First-principles data

Calculations on Sr$_{10}$CoFe$_4$Mo$_5$O$_{30}$ in P1, no. 1 with HSE06 yield a max abs(m) in Fe atomic spheres of 3.57 μB and a max abs(m) in Co atomic spheres of 2.63 μB.